Simulation summary

harmonic transition-state theory on rev-vdW-DF2 gives the reaction CH3CH2C* → CH3CHC* + H* on Si-terminated HfSi(210) (axes b < c < a) (remark: this method missed its lab check on barriers) a log10 k_fwd (s⁻¹) at 200 °C of 8.4, a log10 k_fwd (s⁻¹) at 300 °C of 9.2, a log10 k_fwd (s⁻¹) at 400 °C of 9.7 and a log10(k_rev/s⁻¹) at 300 °C, per site at unit coverages of 9.3.